First-principles data

HSE12 gives BaHfRhP2 (space group F222, no. 22) a density of states within about 0.4 eV of the Fermi level of 0.274 states/eV per atom.
r2SCAN+SOC gives Ti2VAlC2 (space group P63mc, no. 186) a density of states within about 0.4 eV of the Fermi level of 0.387 states/eV per atom.
r2SCAN+SOC gives Ti3V3Al2C4 (space group P-3m1, no. 164) a density of states within about 0.4 eV of the Fermi level of 0.392 states/eV per atom.
HSE06 hybrid DFT gives L12 Pt3Sn (space group Pm-3m, no. 221) a density of states within about 0.4 eV of the Fermi level of 0.241 states/eV per atom.
revTPSS gives VW2N3 (space group P-62c) a density of states within about 0.4 eV of the Fermi level of 0.528 states/eV per atom.
HISS gives LaIr2B2N (space group Fmmm) a density of states within about 0.4 eV of the Fermi level of 0.100 states/eV per atom.
GGA-PBEsol predicts that MnPtNi2N (space group P4/mmm, no. 123) has a density of states within about 0.4 eV of the Fermi level of 1.000 states/eV per atom, a shear modulus (Hill average) of 87.92 GPa, a Young's modulus (Hill average) of 235.2 GPa, an elastic constant C11 of 390.1 GPa, an elastic constant C12 of 181.1 GPa and an elastic constant C13 of 159.3 GPa.
GGA-PBEsol predicts that Zr8Pt2AgAu (space group I4/mmm, no. 139) (-2.4% biaxial strain parallel to (100)) has a density of states within about 0.4 eV of the Fermi level of 0.666 states/eV per atom, an energy relative to the unstrained cell of 13.18 meV/atom and a mean in-plane stress, positive in tension of -4.546 GPa.